Calculated properties

MgIn9Ga2 (No. 123) / r2SCAN / hyperbolic window width 0.00 eV / average interband contribution to Im(ε) in the 800–2500 nm range 87
Fe3Al (No. 194) / r2SCAN / hyperbolic window width 0.00 eV / average interband contribution to Im(ε) in the 800–2500 nm range 34
Pt3Zn2Al (No. 65) / r2SCAN / hyperbolic window width 0.00 eV / average interband contribution to Im(ε) in the 800–2500 nm range 13
CoPdSb (No. 129) / r2SCAN / hyperbolic window width 0.00 eV / average interband contribution to Im(ε) in the 800–2500 nm range 36
Ca2Pd2Ag (Immm) / r2SCAN / hyperbolic window width 0.00 eV / average interband contribution to Im(ε) in the 800–2500 nm range 22
Ca2Au2Sn (No. 15) / r2SCAN / hyperbolic window width 0.00 eV / average interband contribution to Im(ε) in the 800–2500 nm range 47
In2Ta2NbSe6 (No. 155) / r2SCAN / hyperbolic window width 0.25 eV / average interband contribution to Im(ε) in the 800–2500 nm range 3.8
YRu2Ga2 (No. 139) / r2SCAN / hyperbolic window width 0.00 eV / average interband contribution to Im(ε) in the 800–2500 nm range 31
Cu5AuAl2 (No. 55) / r2SCAN / hyperbolic window width 0.00 eV / average interband contribution to Im(ε) in the 800–2500 nm range 9.9
La2Rh3AuGe4 (No. 115) / r2SCAN / hyperbolic window width 0.00 eV / average interband contribution to Im(ε) in the 800–2500 nm range 39
SrAg2In6 (No. 123) / r2SCAN / hyperbolic window width 0.00 eV / average interband contribution to Im(ε) in the 800–2500 nm range 69
LiAgAl (No. 156) / r2SCAN / hyperbolic window width 0.00 eV / average interband contribution to Im(ε) in the 800–2500 nm range 21
Mg3Rh4Ge (No. 139) / r2SCAN / hyperbolic window width 0.00 eV / average interband contribution to Im(ε) in the 800–2500 nm range 19
CaPt2Si2 (No. 139) / r2SCAN / hyperbolic window width 0.00 eV / average interband contribution to Im(ε) in the 800–2500 nm range 34
Ca5MgAu6 (Immm) / r2SCAN / hyperbolic window width 0.00 eV / average interband contribution to Im(ε) in the 800–2500 nm range 24
Ca2Pt4ZnGa3 (No. 115) / r2SCAN / hyperbolic window width 0.00 eV / average interband contribution to Im(ε) in the 800–2500 nm range 45
Sc2Mg2Ag2AuTl (No. 115) / r2SCAN / hyperbolic window width 0.00 eV / average interband contribution to Im(ε) in the 800–2500 nm range 37
YMnAl2 (No. 63) / r2SCAN / hyperbolic window width 0.00 eV / average interband contribution to Im(ε) in the 800–2500 nm range 24
Y2Ru3Ga (No. 194) / r2SCAN / hyperbolic window width 0.00 eV / average interband contribution to Im(ε) in the 800–2500 nm range 51
Mg3Pt2Zn2 (No. 12) / r2SCAN / hyperbolic window width 0.00 eV / average interband contribution to Im(ε) in the 800–2500 nm range 24
ordered Zr0.5Ti0.5Nb7 (No. 65) / r2SCAN / hyperbolic window width 0.00 eV / average interband contribution to Im(ε) in the 800–2500 nm range 39
Ta2IrS6 (No. 12) / r²SCAN+rVV10 / hyperbolic window width 0.66 eV / average interband contribution to Im(ε) in the 800–2500 nm range 2.7
YRhBi2 (No. 129) / r²SCAN+rVV10 / hyperbolic window width 0.00 eV / average interband contribution to Im(ε) in the 800–2500 nm range 41
BaPtAuBiSb (No. 11) / r²SCAN+rVV10 / hyperbolic window width 0.00 eV / average interband contribution to Im(ε) in the 800–2500 nm range 30
YRhCuGe2 (I-4m2) / r2SCAN / hyperbolic window width 0.00 eV / average interband contribution to Im(ε) in the 800–2500 nm range 29
Sb3Te (No. 166) / r²SCAN+rVV10 / hyperbolic window width 0.00 eV / average interband contribution to Im(ε) in the 800–2500 nm range 60
DyCo4B (No. 191) / r2SCAN / hyperbolic window width 0.00 eV / average interband contribution to Im(ε) in the 800–2500 nm range 48
BaSrIrSi (R3m) / r²SCAN+rVV10 / hyperbolic window width 0.00 eV / average interband contribution to Im(ε) in the 800–2500 nm range 22
Cu2AgAl (No. 59) / r2SCAN / hyperbolic window width 0.00 eV / average interband contribution to Im(ε) in the 800–2500 nm range 22
AgMgTe2 (No. 38) / r²SCAN+rVV10 / hyperbolic window width 0.50 eV / average interband contribution to Im(ε) in the 800–2500 nm range 11
SrPd2Zn3 (No. 191) / r2SCAN / hyperbolic window width 0.00 eV / average interband contribution to Im(ε) in the 800–2500 nm range 25
Sr2Au4AlSn3 (No. 115) / r2SCAN / hyperbolic window width 0.00 eV / average interband contribution to Im(ε) in the 800–2500 nm range 24